Computed values

## tetragonal magnesium zinc selenide (MgZnSe2) (#115), rhodium at the magnesium position (Rh_Mg), alloy with ordered site occupancies
r²SCAN+rVV10 results
shortest Rh–Se bond length, q = -1: 2.52 Å
Rh displacement from the ideal lattice site, charge state -1: 0.28 Å